Simulation summary

crystal, case, functional, remark, initial-state O 1s core-level shift (CLS) from the mean O binding energy in the defect-free film [eV], "O 1s binding energy shift in the initial-state approximation, relative to the same atom without the defect [eV]"
amorphous indium gallium zinc oxide with an atomic ratio of In:Ga:Zn = 2:3:1, "O atom (bonded to 3 In and 1 Zn; 3.19 Å from the defect) at an O vacancy (charge 0; the missing O was bonded to 2 In and 2 Ga; nearest metals Ga at 1.7 Å, In at 1.9 Å, Ga at 2.6 Å, In at 2.7 Å and Ga at 3.6 Å)", DFT (r2SCAN), not checked against measurements; a learned potential made the glass; with the core hole its sign may differ, -0.24, -0.06